Simulation summary

## protonolysis channel of the gas-phase MoF$_6$ + CH$_3$CH(CH$_3$)OH reaction leading to Mo(CH$_3$CH(CH$_3$)O)F$_5$ + HF
ωB97X-D3(BJ) results
ΔS‡(298 K, 1 bar) relative to separated reactants on the singlet surface: -181.5 J/(mol K)
vibrational zero-point component of Δ‡H on the singlet PES referenced to the separated reactants: -1.0 kJ mol⁻¹

## gas-phase ligand exchange Pt(MeCp)(CH3)3 + SiH2Cl2 → PtH(MeCp)(CH3)2 + SiHCl2CH3
ωB97X-D3(BJ) results
ΔS‡(298 K, 1 bar) relative to separated reactants on the singlet surface: -199.4 J/(mol K)
vibrational zero-point component of Δ‡H on the singlet PES referenced to the separated reactants: 4.3 kJ mol⁻¹

## the gas-phase ligand exchange Al(CH3CH(CH3)O)(CH3)2 + Si2H6 → AlH(CH3)2 + CH3CH(CH3)OSiH2SiH3
ωB97X-D3(BJ) results
ΔS‡(298 K, 1 bar) relative to separated reactants on the singlet surface: -193.7 J/(mol K)
vibrational zero-point component of Δ‡H on the singlet PES referenced to the separated reactants: 8.3 kJ mol⁻¹

## gas-phase abstraction Cu(iPr-amd) + CH3 → Cu(CH3CH(CH2)NC(CH3)NCH(CH3)CH3) + CH4, iPr-amd: N,N'-diisopropylacetamidinate
ωB97X-D3(BJ) results
activation entropy at 298 K and 1 bar relative to the separated reactants on the doublet surface: -161.1 J/(mol K)
change in zero-point energy on going from the free reactants to the doublet transition state: -3.2 kJ mol⁻¹

## gas-phase oxidative addition IrCp(CO) + H2O → IrHCp(OH)(CO)
ωB97X-D3(BJ) results
ΔS‡(298 K, 1 bar) relative to separated reactants on the singlet surface: -163.5 J/(mol K)
vibrational zero-point component of Δ‡H on the singlet PES referenced to the separated reactants: 0.0 kJ mol⁻¹

## vapor-phase conversion of PtCl₂(CO)₂ and Al(CH₃)₃ into Pt(CH₃)Cl(CO)₂ and Al(CH₃)₂Cl by exchange of ligands
ωB97X-D3(BJ) results
ΔS‡(298 K, 1 bar) relative to separated reactants on the singlet surface: -186.8 J/(mol K)
vibrational zero-point component of Δ‡H on the singlet PES referenced to the separated reactants: 6.2 kJ mol⁻¹

## gas-phase formation of TiHBr$_3$ and SiH$_3$SiH$_2$Br from TiBr$_4$ and Si$_2$H$_6$ via ligand exchange
ωB97X-D3(BJ) results
ΔS‡(298 K, 1 bar) relative to separated reactants on the singlet surface: -143.0 J/(mol K)
vibrational zero-point component of Δ‡H on the singlet PES referenced to the separated reactants: 3.3 kJ mol⁻¹

## the gas-phase silylation SiH(CH3)3 + SiH4 → CH3Si(CH3)2SiH3 + H2
ωB97X-D3(BJ) results
ΔS‡(298 K, 1 bar) relative to separated reactants on the singlet surface: -129.9 J/(mol K)
vibrational zero-point component of Δ‡H on the singlet PES referenced to the separated reactants: -4.1 kJ mol⁻¹

## the gas-phase reaction Si(CH3)2(N(CH3)2)2 + C6H5OH → Si(CH3)2(OC6H5)(N(CH3)2) + HN(CH3)2, second reactant: a molecular model of a phenolic hydroxyl; surface modeled: an oxidised carbon mask, or a resist
ωB97X-D3(BJ) results
ΔS‡(298 K, 1 bar) relative to separated reactants on the singlet surface: -206.3 J/(mol K)
vibrational zero-point component of Δ‡H on the singlet PES referenced to the separated reactants: 10.2 kJ mol⁻¹

## the gas-phase silylation Co(CH2CHCH2)(CO)3 + SiH2Cl2 → Co(SiHCl2)(CO)3 + CH3CHCH2
ωB97X-D3(BJ) results
ΔS‡(298 K, 1 bar) relative to separated reactants on the singlet surface: -172.3 J/(mol K)
vibrational zero-point component of Δ‡H on the singlet PES referenced to the separated reactants: -0.2 kJ mol⁻¹

## the gas-phase ligand exchange Hf(CH3O)4 + Si2H6 → HfH(CH3O)3 + CH3OSiH2SiH3
ωB97X-D3(BJ) results
ΔS‡(298 K, 1 bar) relative to separated reactants on the singlet surface: -159.7 J/(mol K)
vibrational zero-point component of Δ‡H on the singlet PES referenced to the separated reactants: 9.7 kJ mol⁻¹

## gas-phase reaction CoCp(CO)2 + SiCl(OSiH3)3 → CoCl(CO)2 + Si(OSiH3)3(cyclo[CHCHCHCHCH]), second reactant: a molecular model of a chloride; surface modeled: silica
ωB97X-D3(BJ) results
activation entropy ΔS‡ at 298 K and 1 bar (triplet pathway, relative to isolated reactants): -221.0 J/(mol K)
ZPE correction to ΔH‡ (triplet surface, relative to separated reactants): -3.6 kJ mol⁻¹

## the gas-phase reaction HfCpCl3 + SiH(OSiH3)3 → Hf(Si(OSiH3)3)Cl3 + CpH, second reactant: a molecular model of a hydride; surface modeled: silica
ωB97X-D3(BJ) results
remark: another of the model's groups binds in the highest saddle, which may lie too low
ΔS‡(298 K, 1 bar) relative to separated reactants on the singlet surface: -223.6 J/(mol K)
vibrational zero-point component of Δ‡H on the singlet PES referenced to the separated reactants: 6.5 kJ mol⁻¹

## gas-phase reaction WF6 + C6H5OH → W(OC6H5)F5 + HF, second reactant: a molecular model of a phenolic hydroxyl; surface modeled: an oxidised carbon mask, or a resist
ωB97X-D3(BJ) results
ΔS‡(298 K, 1 bar) relative to separated reactants on the singlet surface: -168.6 J/(mol K)
vibrational zero-point component of Δ‡H on the singlet PES referenced to the separated reactants: -3.1 kJ mol⁻¹

## oxidative addition RhCl(CO)$_2$(g) + CH$_3$CH$_2$I(g) → Rh(C$_2$H$_5$)ClI(CO)$_2$(g)
ωB97X-D3(BJ) results
ΔS‡(298 K, 1 bar) relative to separated reactants on the singlet surface: -180.5 J/(mol K)
vibrational zero-point component of Δ‡H on the singlet PES referenced to the separated reactants: -0.4 kJ mol⁻¹

## vapor-phase conversion of RhCl(PF₃) into RhH(OH)Cl(PF₃) via H₂O oxidative addition
ωB97X-D3(BJ) results
activation entropy ΔS‡ at 298 K and 1 bar (triplet pathway, relative to isolated reactants): -120.9 J/(mol K)
ZPE correction to ΔH‡ (triplet surface, relative to separated reactants): -6.5 kJ mol⁻¹

## gas-phase formation of SiHCl$_2$OOH and H$_2$ from SiH$_2$Cl$_2$ and H$_2$O$_2$ by protonolysis
ωB97X-D3(BJ) results
ΔS‡(298 K, 1 bar) relative to separated reactants on the singlet surface: -163.1 J/(mol K)
vibrational zero-point component of Δ‡H on the singlet PES referenced to the separated reactants: -6.2 kJ mol⁻¹

## protonolysis channel of the gas-phase MoCl$_5$ + HN(CH$_3$)$_2$ reaction leading to Mo(N(CH$_3$)$_2$)Cl$_4$ + HCl
ωB97X-D3(BJ) results
activation entropy at 298 K and 1 bar relative to the separated reactants on the doublet surface: -180.7 J/(mol K)
change in zero-point energy on going from the free reactants to the doublet transition state: -9.4 kJ mol⁻¹

## the gas-phase abstraction WOCl4 + H → WOCl3 + HCl
ωB97X-D3(BJ) results
activation entropy at 298 K and 1 bar relative to the separated reactants on the doublet surface: -81.4 J/(mol K)
change in zero-point energy on going from the free reactants to the doublet transition state: 2.7 kJ mol⁻¹

## the gas-phase reaction Si(CH3)3(N(CH3)2) + Si(NH2)4 → Si(CH3)3(NHSi(NH2)3) + HN(CH3)2, second reactant: a molecular model of an amino group; surface modeled: silicon nitride
ωB97X-D3(BJ) results
ΔS‡(298 K, 1 bar) relative to separated reactants on the singlet surface: -195.3 J/(mol K)
vibrational zero-point component of Δ‡H on the singlet PES referenced to the separated reactants: 2.6 kJ mol⁻¹

## gas-phase reaction C6H5NH2 + SiH(OSiH3)3 → H2 + Si(OSiH3)3(NHC6H5), second reactant: a molecular model of a hydride; surface modeled: silica
ωB97X-D3(BJ) results
ΔS‡(298 K, 1 bar) relative to separated reactants on the singlet surface: -215.6 J/(mol K)
vibrational zero-point component of Δ‡H on the singlet PES referenced to the separated reactants: -4.2 kJ mol⁻¹

## gas-phase abstraction Ni(tmeda)Cl2 + CH3 → Ni(tmeda)Cl + CH3Cl, tmeda: tetramethylethylenediamine
ωB97X-D3(BJ) results
remark: spin-contaminated
activation entropy at 298 K and 1 bar relative to the separated reactants on the doublet surface: -148.4 J/(mol K)
change in zero-point energy on going from the free reactants to the doublet transition state: 13.6 kJ mol⁻¹

## gas-phase oxygen transfer Ir(C2H4)Cp + N2O → IrO(C2H4)Cp + N2
ωB97X-D3(BJ) results
remark: spin-contaminated
ΔS‡(298 K, 1 bar) relative to separated reactants on the singlet surface: -150.0 J/(mol K)
vibrational zero-point component of Δ‡H on the singlet PES referenced to the separated reactants: -1.1 kJ mol⁻¹

## gas-phase formation of Pt(CH$_3$)Cl(CO)$_2$ and CH$_4$ from Pt(CH$_3$)$_2$(CO)$_2$ and HCl by protonolysis
ωB97X-D3(BJ) results
ΔS‡(298 K, 1 bar) relative to separated reactants on the singlet surface: -144.2 J/(mol K)
vibrational zero-point component of Δ‡H on the singlet PES referenced to the separated reactants: 0.8 kJ mol⁻¹